Simulation summary

We ran rev-vdW-DF2//r2SCAN+rVV10 on the reaction AlI* + F* + HI(g) → AlI2* + HF(g) at the added Al atom (originally bonded to 5 F) on α-AlF3(01-12) with one added AlF3 unit (1.92 nm² cell) (remark: not checked against measurements; a state may be metastable) and found that its ΔE_rxn for the ligand-uptake step is 0.56 eV.
When the reaction AlCl2* + F* + SiCl4(g) → AlCl3* + SiFCl3(g) at a top Al atom (originally bonded to 3 F and 3 O) on fluorinated α-Al2O3(0001) with 10.2 F/nm² (in a rebuilt form of the surface, 1.37 nm² cell) is calculated with RPBE//r2SCAN+rVV10 (remark: not checked against measurements; a state may be metastable; the starting site has a lower form; the surface has many rebuilt forms, and lower ones may exist), the ΔE_rxn for the ligand-uptake step is 0.12 eV.
We ran rev-vdW-DF2//r2SCAN+rVV10 on the reaction Hf(NMe2)* + Cl* + HNMe2(g) → Hf(NMe2)2* + HCl(g) at a top Hf atom (originally bonded to 4 O and 3 Cl) on Cl-terminated m-HfO2(-111) (9.2 Cl nm⁻²) (1.31 nm² cell) (remark: not checked against measurements; includes the strain of a crowded layer; may include a rearrangement of the surface) and found that its ΔE_rxn for the ligand-uptake step is 0.80 eV.
When the reaction ZrCl3* + F* + HCl(g) → ZrCl4* + HF(g) at a top Zr atom (originally bonded to 6 F) on amorphous ZrF4 (1.39 nm² cell) is calculated with RPBE//r2SCAN+rVV10 (remark: not checked against measurements; a state may be metastable; one site of one small amorphous model), the ΔE_rxn for the ligand-uptake step is 0.88 eV.
When the reaction HfCl3* + F* + SiCl4(g) → HfCl4* + SiFCl3(g) at a top Hf atom (originally bonded to 6 F) on HfF4(100) surface (1.52 nm² cell) is calculated with r2SCAN+rVV10 (remark: not checked against measurements; a state may be metastable), the ΔE_rxn for the ligand-uptake step is 0.29 eV.
We ran r2SCAN+rVV10 on the reaction Hf(CF3COO)* + CF3COOH(g) → Hf(CF3COO)2* + H* (on O) at a top Hf atom (originally bonded to 6 O) on clean m-HfO2(-111) (1.31 nm² cell) (remark: not checked against measurements; a state may be metastable) and found that its ΔE_rxn for the ligand-uptake step is -2.06 eV.
When the reaction ZnH* + F* + SiH4(g) → ZnH2* + SiH3F(g) at a top Zn atom (originally bonded to 4 F and 1 O) on fluorinated wurtzite ZnO(10-10), with 11.9 F per nm² (1.34 nm² cell) is calculated with rev-vdW-DF2//r2SCAN+rVV10 (remark: not checked against measurements; a state may be metastable; the surface is metastable, as it has a lower form), the ΔE_rxn for the ligand-uptake step is -0.43 eV.